Calculated properties

formula  case  theory  remark  electron barrier (interface that the polarization points away from) [eV]  electron barrier (interface that the polarization points toward) [eV]  hole barrier (interface that the polarization points away from) [eV]  hole barrier (interface that the polarization points toward) [eV]
a shorted capacitor of wurtzite GaN (0001) between NiO2-ended LaNiO3(001) electrodes  8 cation planes thick, cubic perovskite LaNiO3 strained to fit the film, single domain  r2SCAN+rVV10  the same calculation in HSE06 missed its lab check; an electrode reconstructed; an interface reacted; sensitive to spin; in GaN, electron barriers came out too high and hole barriers too low  1.14  1.07  1.19  1.26
ferroelectric orthorhombic (Pca2_1) HfO2(111) sandwiched between short-circuited Pd(111) electrodes  6 cation monolayers, single-domain state, abrupt contacts to face-centred cubic Pd strained onto the film, P defined relative to centrosymmetric cubic fluorite  PBEsol with a finer k-mesh on r2SCAN+rVV10 geometries  the same calculation in HSE06 missed its lab check  2.36  2.21  1.99  2.15
wurtzite-type Al0.67Sc0.33N(0001) capacitor with Ti-terminated TiN(111) electrodes at zero bias  8 cation planes thick, ordered alloy with zigzag chains of the rarer cation, rock-salt TiN strained to fit the film, single domain, with Si in place of all the outermost cations at its top interface, polarized toward the top interface  RPBE on r2SCAN+rVV10 geometries  the same calculation in HSE06 missed its lab check; the electrode is strained by up to 5.6%  0.57  1.71  2.40  1.26
MFM capacitor of wurtzite-structure Al0.67Sc0.33N (0001) on Pt(111) and under Au(111), with the electrodes shorted  8 cation planes thick, ordered alloy with zigzag chains of the rarer cation, fcc Pt and fcc Au strained to fit the film, abrupt single-domain model, polarized toward the top interface  PBEsol with a finer k-mesh on r2SCAN+rVV10 geometries  the same calculation in HSE06 missed its lab check  1.43  1.14  1.26  1.54
a shorted capacitor of polar (Pca21) Hf0.5Zr0.5O2 (001) between Mo(110) electrodes  8 cation planes thick, ordered alloy, bcc Mo strained to fit the film, abrupt single-domain model, polarization counted from cubic fluorite, with Sc in place of all the outermost cations and 1/2 O removed for each outermost cation at its top interface, polarized away from the top interface  TASK on r2SCAN+rVV10 geometries  the same calculation in HSE06 missed its lab check  2.89  1.81  2.42  3.50
polar Pca2_1 Hf0.5Zr0.5O2(001) slab between the (110) faces of two tungsten electrodes shorted together  film thickness 8 cation layers, ordered cations, bcc W constrained to the film's in-plane lattice, abrupt junctions, one domain, P vs. cubic fluorite, top interface fully Sc-substituted in its last cation plane and deficient by 1/2 O per cation of that plane, P towards the substituted interface  HSE06 band edges on the r2SCAN+rVV10 line-up  this method missed its lab check; the film became distorted at an interface  1.82  1.21  3.93  4.54
polar Pca2_1 Hf0.5Zr0.5O2(111) slab between the (0001) faces of two ruthenium electrodes shorted together  thickness 6 cation planes, ordered alloy, hcp Ru electrodes strained onto the film, abrupt single-domain, P with respect to cubic fluorite, top interface with its first electrode layer replaced by W, P directed away from the top  HSE06 band edges on the r2SCAN+rVV10 line-up  this method missed its lab check  1.98  2.47  3.75  3.26
shorted capacitor of polar (Pca21) Hf0.5Zr0.5O2 (001) on Ti-ended TiN(111) and under Nb-ended NbN(111)  8 cation planes thick, ordered alloy, rock-salt TiN and rock-salt NbN strained to fit the film, abrupt single-domain model, polarization counted from cubic fluorite, polarized toward the top interface  PBEsol on r2SCAN+rVV10 geometries  the same calculation in HSE06 missed its lab check; an electrode reconstructed; a band edge may be pinned at the Fermi level; electrons in the film probably pin an interface's barrier  0.71  0.30  3.31  3.72
ferroelectric orthorhombic (Pca2_1) Hf0.5Zr0.5O2(111) sandwiched between short-circuited Pt(111) electrodes  6 cation planes thick, ordered alloy, fcc Pt strained to fit the film, abrupt single-domain model, polarization counted from cubic fluorite, with 1 O added for each outermost cation at its top interface, polarized away from the top interface  HSE06 band edges on the r2SCAN+rVV10 line-up  this method missed its lab check; an electrode reconstructed  3.48  2.83  2.25  2.90
short-circuited capacitor of tetragonal P4mm PbZr0.5Ti0.5O3(001) with Rh-terminated RhAl(001) electrodes  17 cation planes thick, ending in PbO, ordered alloy, CsCl-type RhAl strained to fit the film, abrupt single-domain model  r2SCAN+rVV10  the same calculation in HSE06 missed its lab check; the electrode is strained by up to 5.2%  1.43  1.01  1.38  1.80
short-circuited TiN(111)/ZrO2(001)/TiN(111) capacitor with a polar Pca2_1 film and Ti-terminated electrodes  8 cation planes thick, rock-salt TiN strained to fit the film, abrupt single-domain model, polarization counted from cubic fluorite, with 1/2 O removed and 1/2 N added for each outermost cation at its top interface, polarized toward the top interface  PBEsol on r2SCAN+rVV10 geometries  the same calculation in HSE06 missed its lab check; a band edge is near the Fermi level in r2SCAN+rVV10, so carriers may spill into the film; electrons in the film probably pin an interface's barrier  0.72  0.20  3.15  3.67
short-circuited TaN(111)/Hf0.5Zr0.5O2(001)/TaN(111) capacitor with a polar Pca2_1 film and Ta-terminated electrodes  8 cation planes thick, ordered alloy, rock-salt TaN strained to fit the film, abrupt single-domain model, polarization counted from cubic fluorite, with 1 O removed for each outermost cation at its top interface, polarized toward the top interface  PBEsol with a finer k-mesh on r2SCAN+rVV10 geometries  the same calculation in HSE06 missed its lab check; an electrode reconstructed  0.75  0.42  3.27  3.60